First-principles data

At the r2SCAN molecular dynamics level, the recoil ejection of HfCl4 from the surface of Cl-modified a-HfO2 (O → 2 Cl, 5.0 per nm²), initially bare (outward-normal kick to the whole HfCl4 group incl. shared ligands, 1 Hf-O, 1 Hf-Cl and 1 Cl-Hf bonds to the surface, Hf 1.94 Å below the highest atom, 1.19 nm² cell, 0 K, one trajectory, 2.581 eV recoil) (remark: may be off, as the trajectory didn't conserve energy well; a learned potential made the glass) shows a Δz of HfCl4 at 44.04 fs of 0.51 Å, a Δz of HfCl4 at 104.04 fs of 1.02 Å, a Δz of HfCl4 at 170.04 fs of 1.51 Å, a Δz of HfCl4 at 254.04 fs of 2.01 Å, a Δz of HfCl4 at 353.03 fs of 2.51 Å and a Δz of HfCl4 at 458.03 fs of 3.00 Å.